Simulation summary

- V2(PO4)3 (P-1): r2SCAN+U (remark: without LO-TO splitting) top zone-centre optical mode 1210 cm⁻¹
- YVSe4 (P-1), 300 K: r2SCAN+rVV10 median mean free path of heat-carrying phonons 34 nm, v_median of heat-carrying phonons 1.5 km s⁻¹, median lifetime of heat-carrying phonons 21 ps
- Bi6WO12 (R-3), hole carriers: r2SCAN + SOC thermoelectric power (TEP) at 900 K with doping of 1e+18 per cubic centimetre 714 μV K⁻¹, thermoelectric power (TEP) at 900 K with doping of 1e+19 per cubic centimetre 516 μV K⁻¹, thermoelectric power (TEP) at 900 K with doping of 1e+20 per cubic centimetre 320 μV K⁻¹, thermoelectric power (TEP) at 900 K with doping of 1e+21 per cubic centimetre 139 μV K⁻¹
- CaBi2O6 (P-31m), holes: r2SCAN + SOC (remark: The holes are so heavy that they may hop rather than move in bands, which the calculation assumes) thermoelectric power (TEP) at room temperature with doping of 1e+18 per cubic centimetre 777 μV K⁻¹, thermoelectric power (TEP) at room temperature with doping of 1e+19 per cubic centimetre 579 μV K⁻¹, thermoelectric power (TEP) at room temperature with doping of 1e+20 per cubic centimetre 382 μV K⁻¹, thermoelectric power (TEP) at room temperature with doping of 1e+21 per cubic centimetre 194 μV K⁻¹
- calcium manganese pyrophosphate (P-1), 600 K: r2SCAN+U cubic-to-harmonic force ratio in percent at classical thermal displacements 19, percentage contribution of four-phonon processes to the scattering of heat-carrying phonons 22, wave-like tunneling share of κ_L in percent 46
- monoclinic Cu2GeS3 (Cc): r²SCAN single-crystal elastic constant C11 145 GPa, single-crystal elastic constant C12 56.9 GPa, single-crystal elastic constant C13 48.0 GPa, single-crystal elastic constant C22 146 GPa, single-crystal elastic constant C23 48.7 GPa, single-crystal elastic constant C33 143 GPa
- VRhSn (F-43m): r²SCAN (remark: signs depend on the cell's orientation) second-order non-linear optical coefficient d14 327 pm/V
- Hf3SnO8 (P2): r²SCAN NLO coefficient d_powder 0.32 pm/V, maximum SHG coefficient d for parallel pump and harmonic polarizations 0.45 pm/V, Miller's delta 0.009 pm/V
- Ba2La2O5 (Pnma), electrons: r2SCAN + SOC thermoelectric power (TEP) at room temperature with doping of 1e+18 per cubic centimetre -424 μV K⁻¹, thermoelectric power (TEP) at room temperature with doping of 1e+19 per cubic centimetre -233 μV K⁻¹, thermoelectric power (TEP) at room temperature with doping of 1e+20 per cubic centimetre -77 μV K⁻¹, thermoelectric power (TEP) at room temperature with doping of 1e+21 per cubic centimetre -16 μV K⁻¹
- cesium tetrafluoroarsenate(III) (P21): r²SCAN largest thickness-shear coupling k² 5.1 %, largest thin-film piezoelectric coefficient e_31,f 0.21 C/m², maximum piezoelectric energy-harvesting figure of merit (FOM) 0.89 GPa
- iron cobaltite (Imma), 600 K: r2SCAN+U median mean free path of heat-carrying phonons 73 nm, v_median of heat-carrying phonons 3.7 km s⁻¹, median lifetime of heat-carrying phonons 16 ps
- KCu2NbS4 (Ama2), electron carriers: r2SCAN + SOC maximum PF/τ at room temperature 17 ×10¹⁰ W/(m K² s), maximum PF/τ at 600 K 21 ×10¹⁰ W/(m K² s), maximum PF/τ at 900 K 21 ×10¹⁰ W/(m K² s)
- LaBiO4 (P21/c): r²SCAN Fröhlich α (electrons) 1.63, polaron binding energy for electrons 91 meV, polaronic electron mass 0.80 m_0, Fröhlich coupling constant α for holes 3.74, hole polaron binding energy 218 meV, mean LO phonon frequency ω_LO 55 meV
- Cr2TiO4 (I41/amd), 300 K: r2SCAN+U intragrain lattice thermal conductivity along a for a grain size of 100 nm 9.0 W/mK, lattice thermal conductivity κ_L of an individual 100 nm crystallite along the b axis 9.0 W/mK, κ_L ∥ c (within one 100 nm grain) 1.2 W/mK
- Rh2Si (Pnma): r²SCAN highest lattice vibrational frequency 383 cm⁻¹, average phonon frequency ⟨ω⟩ 213 cm⁻¹, Debye characteristic temperature from the first moment of the phonon spectrum 408 K, maximum phonon gap width Δω_max 22 cm⁻¹, zero-point energy (ZPE) 39.6 meV per atom, gravimetric heat capacity at constant volume (298 K) 0.290 kJ/(kg K)
- chalcopyrite-type CuPN2, 300 K: r²SCAN cubic-to-harmonic force ratio in percent at classical thermal displacements 14, percentage contribution of four-phonon processes to the scattering of heat-carrying phonons 18, wave-like tunneling share of κ_L in percent 2